Calculated properties

diffusion of the Ge interstitial or interstitialcy along the Σ7 (321)[-111] symmetric tilt grain boundary in diamond-cubic Si, charge 0 by DD-PBE0 (remark: not checked against measurements) -> migration barrier along [-111] 1.82 eV, migration barrier along [1-45] 1.82 eV, migration barrier along the easiest direction, referenced to bulk 1.27 eV, migration barrier in the easiest direction minus the bulk's, plus the segregation energy -1.20 eV
diffusion of the Ni vacancy along the Σ3 (111)[1-10] symmetric tilt grain boundary in fluorite NiSi2 by DFT (PBEsol) (remark: not checked against measurements) -> migration barrier along [1-10] 1.71 eV, migration barrier along [11-2] 1.71 eV, migration barrier along the easiest direction, referenced to bulk -0.44 eV, migration barrier in the easiest direction minus the bulk's, plus the segregation energy -0.53 eV
calcium monosilicide (No. 63), substitutional Ca on the Si sublattice paired with a single Si vacancy by RPBE (remark: the same calculation in r2SCAN missed its lab check on diffusion in compounds; a lower path may exist; uses lower magnetic states in which it wasn't relaxed) -> migration energy along a 2.49 eV, sum of defect formation energy and migration barrier along a, stoichiometric crystal at 300 °C 5.87 eV, migration barrier along b 2.71 eV, activation energy for diffusion along b (formation + migration), stoichiometric crystal at 300 °C 6.09 eV
diffusion of the Al vacancy along the coincidence interface of Al3Sc(111) with Ta-terminated WC-type TaN(0001), matched at 1:4 surface cells, rotated by 0°, TaN strained by -1.6% and -1.6% by DFT (r2SCAN) (remark: this method missed its lab check; an idealized interface) -> migration barrier along [10-1] 1.12 eV, migration barrier along [-12-1] 1.12 eV, migration barrier along the easiest direction, referenced to bulk 0.07 eV, migration barrier in the easiest direction minus the bulk's, plus the segregation energy 0.34 eV
Al monovacancy on the Al termination of CsCl-type NiAl(210), ideal cut, lowest-energy termination by RPBE (remark: the same calculation in r2SCAN missed its lab check on pure metals' adatoms) -> migration barrier along [001] 0.96 eV, activation energy Q for [001] diffusion, formation plus migration, at exact stoichiometry and 300 °C 1.27 eV, hopping barrier across [001] 2.06 eV, Ea of diffusion ⊥ [001], formation energy included, stoichiometric crystal at 300 °C 2.37 eV
rhodium (No. 225), migration of the Mg_Rh–V_Rh pair, path: the lowest for long-range travel by DFT (PBEsol) -> Em 2.05 eV
magnesium oxide (No. 225), germanium hopping between interstitial positions, path: the lowest for long-range travel within one plane, charge 0 by DFT (PBEsol) (remark: not checked against measurements) -> Em 0.35 eV, volume of migration, defined as +∂Em/∂p 1.3 Å3, rate of change of the diffusion barrier with equibiaxial tensile strain in the (001) plane, lowest value over orientations -168 meV/%, biaxial strain sensitivity of the activation energy for migration, (001) plane, tension positive, signed maximum over orientations 58 meV/%, smallest signed change in migration barrier per unit tensile strain over all orientations, uniaxial stress along [110] -110 meV/%, upper limit over orientations of the slope of hopping barrier versus tensile strain, uniaxial loading along [110] 115 meV/%
zircon-type hafnium silicate, migration of the Cl_O–V_O pair, path: the lowest for long-range travel, charge +3 by DFT (r2SCAN) (remark: not checked against measurements) -> Em 3.26 eV
sphalerite (zinc sulfide), fluorine hopping between interstitial positions, path: the lowest for long-range travel, charge -1 by DFT (PBEsol) (remark: not checked against measurements) -> Em 1.17 eV, volume of migration, defined as +∂Em/∂p -2.5 Å3, rate of change of the diffusion barrier with equibiaxial tensile strain in the (001) plane, lowest value over orientations -14 meV/%, biaxial strain sensitivity of the activation energy for migration, (001) plane, tension positive, signed maximum over orientations 22 meV/%, smallest signed change in migration barrier per unit tensile strain over all orientations, uniaxial stress along [110] -42 meV/%, upper limit over orientations of the slope of hopping barrier versus tensile strain, uniaxial loading along [110] 27 meV/%
rock-salt titanium carbide (No. 225), oxygen hopping between interstitial positions, path: the lowest for long-range travel by DFT (r2SCAN) (remark: not checked against measurements) -> Em 4.38 eV, volume of migration, defined as +∂Em/∂p 2.9 Å3, dE_m/dε for in-plane biaxial strain, (001) plane (ε > 0 in tension) -71 meV/%, dE_m/dε (uniaxial stress ∥ [100], tensile ε > 0) -29 meV/%
dihafnium silicide (No. 140), V_Hf-V_Si divacancy by DFT (r2SCAN) (remark: this method missed its lab check on diffusion in compounds) -> migration barrier along c 0.95 eV, defect formation energy plus migration barrier along the c axis, stoichiometric crystal at 300 °C 7.13 eV
single Lu vacancy at the mixed Lu/Si-terminated LuSi(001) surface (CrB type), ideal cut by DFT (r2SCAN) (remark: this method missed its lab check on pure metals' adatoms; this ideal face wouldn't be stable in equilibrium) -> migration barrier along [100] 1.74 eV, activation energy Q for [100] diffusion, formation plus migration, at exact stoichiometry and 300 °C 2.79 eV
hafnium oxide (No. 29), arsenic hopping between interstitial positions, path: the lowest for long-range travel along one line, charge -1 by hybrid DFT (HSE06) (remark: not checked against measurements) -> Em 0.64 eV
diffusion of the Ir self-interstitial along the coincidence interface of IrAl(110) with Ta-terminated WC-type TaN(0001), matched at 9:16 surface cells, rotated by 5.9°, TaN strained by -0.4% and -4.2% by RPBE (remark: the same calculation in r2SCAN missed its lab check; an idealized interface; a path might leave an antisite behind; may depend on the cell's width) -> migration barrier along [001] 1.46 eV, migration barrier along [1-10] 1.46 eV, migration barrier along the easiest direction, referenced to bulk 0.89 eV, migration barrier in the easiest direction minus the bulk's, plus the segregation energy -2.53 eV
fluorite-type cobalt disilicide, migration of the In_Co–V_Co pair, path: the lowest for long-range travel by DFT (PBEsol) (remark: not checked against measurements) -> Em 3.04 eV, volume of migration, defined as +∂Em/∂p 5.1 Å3, rate of change of the diffusion barrier with equibiaxial tensile strain in the (001) plane, lowest value over orientations -101 meV/%, biaxial strain sensitivity of the activation energy for migration, (001) plane, tension positive, signed maximum over orientations 25 meV/%, smallest signed change in migration barrier per unit tensile strain over all orientations, uniaxial stress along [100] -61 meV/%, upper limit over orientations of the slope of hopping barrier versus tensile strain, uniaxial loading along [100] 17 meV/%
wurtzite ZnO (P63mc), In migration by the vacancy mechanism, path: the lowest for long-range travel within one plane, on Zn's site, paired with a vacancy of Zn, charge -1 by DFT (PBEsol) (remark: not checked against measurements) -> Em 1.13 eV
Ti (P63/mmc), Co migration by the vacancy mechanism, on Ti's site, paired with a vacancy of Ti by optB86b-vdW on r²SCAN geometries (remark: not checked against measurements; a lower path may be missing) -> barrier to migration parallel to the (001) plane 0.75 eV, upper-bound activation energy for migration in three dimensions 0.75 eV, energy of the highest solute–vacancy exchange transition state above the lowest-energy solute–vacancy pair 0.75 eV
α-quartz silica, zirconium hopping between interstitial positions, path: the lowest for long-range travel along one line, charge +2 by DFT (r2SCAN) (remark: not checked against measurements) -> Em 0.42 eV, volume of migration, defined as +∂Em/∂p 6.8 Å3
HfZrO4 (Pc), Al migration by the interstitial mechanism, an ordered alloy, path: the lowest for long-range travel along one line, charge +3 by DFT (r2SCAN) (remark: not checked against measurements) -> Em 2.38 eV
zinc-blende gallium arsenide, migration of the N_As–V_As pair, path: the lowest for long-range travel, charge +1 by DFT (r2SCAN) -> Em 2.67 eV
Au (Fm-3m), O migration by the interstitial mechanism, path: the lowest for long-range travel by DFT (PBEsol) -> Em 0.57 eV
Al vacancy on the Al/Sc-terminated (100) surface of L1_2 Al3Sc, ideal cut, lowest-energy termination by RPBE (remark: the same calculation in r2SCAN missed its lab check on pure metals' adatoms; uses lower magnetic states in which it wasn't relaxed) -> activation energy for migration 2.44 eV, E_f + Em, stoichiometric, 300 °C 3.45 eV
ditantalum nitride (No. 162), vacancy-mediated migration of gold, on Ta's site, paired with a vacancy of Ta by optB86b-vdW on r²SCAN geometries (remark: not checked against measurements; activation energies built on it missed their lab check) -> barrier to migration parallel to the (001) plane 4.07 eV, upper-bound activation energy for migration in three dimensions 4.08 eV, energy of the highest solute–vacancy exchange transition state above the lowest-energy solute–vacancy pair 1.99 eV
4H-silicon carbide, molybdenum hopping between interstitial positions, path: the lowest for long-range travel within one plane, charge +1 by hybrid DFT (HSE06) (remark: not checked against measurements) -> Em 3.67 eV
titanium trialuminide (No. 139), vacancy-mediated migration of indium, on Al's site, paired with a vacancy of Al by optB86b-vdW on r²SCAN geometries (remark: not checked against measurements; an upper bound; activation energies built on it missed their lab check) -> barrier to migration parallel to the (001) plane 0.74 eV, upper-bound activation energy for migration in three dimensions 1.27 eV, energy of the highest solute–vacancy exchange transition state above the lowest-energy solute–vacancy pair 0.57 eV
osmium (No. 194), vacancy-mediated migration of ruthenium, on Os's site, paired with a vacancy of Os by optB86b-vdW on r²SCAN geometries (remark: not checked against measurements) -> barrier to migration parallel to the (001) plane 3.09 eV, upper-bound activation energy for migration in three dimensions 3.23 eV, energy of the highest solute–vacancy exchange transition state above the lowest-energy solute–vacancy pair 2.83 eV, solute–vacancy binding energy (positive = attractive) 0.04 eV
MoC (P-6m2), Al migration by the vacancy mechanism, on C's site, paired with a vacancy of C by optB86b-vdW on r²SCAN geometries (remark: not checked against measurements; an upper bound; activation energies built on it missed their lab check) -> barrier to migration parallel to the (001) plane 2.24 eV, upper-bound activation energy for migration in three dimensions 4.79 eV, energy of the highest solute–vacancy exchange transition state above the lowest-energy solute–vacancy pair 0.91 eV
diamond-cubic germanium, sodium hopping between interstitial positions, path: the lowest for long-range travel, charge +1 by DFT (r2SCAN) -> Em 0.97 eV
diffusion of the interstitial C in bulk θ-CuAl2 by DFT (r2SCAN) (remark: not checked against measurements) -> migration energy barrier 0.85 eV
V_Si on Zr2Si(110) (CuAl2 prototype, Zr termination), ideal cut, lowest-energy termination by DFT (PBEsol) (remark: the same calculation in r2SCAN missed its lab check on pure metals' adatoms; its lowest form is Zr vacancy plus Zr on Si's site; this ideal face wouldn't be stable in equilibrium) -> migration barrier along [001] 0.69 eV, activation energy Q for [001] diffusion, formation plus migration, at exact stoichiometry and 300 °C 2.12 eV, ΔE_mig (∥ [001], relative to lowest metastable state on path) 0.65 eV, hopping barrier across [001] 1.27 eV, Ea of diffusion ⊥ [001], formation energy included, stoichiometric crystal at 300 °C 2.70 eV, saddle-point energy for hopping across [001], referenced to the unreconstructed defect 1.23 eV
diffusion of the Ir self-interstitial in bulk IrAl by DFT (r2SCAN) (remark: this method missed its lab check) -> migration energy barrier 0.65 eV
rhombohedral lanthanum aluminate (No. 167), nitrogen hopping between interstitial positions, path: the lowest for long-range travel, charge -1 by DFT (PBEsol) (remark: not checked against measurements) -> Em 1.21 eV